DFT results

Pb2ZrTiO6 [Pmm2], -1.5% uniaxial strain along [100]
functional: SevenNet-0 (machine-learned potential)
energy relative to the unstrained cell: 1.109 meV/atom
uniaxial stress, positive in tension: -1.589 GPa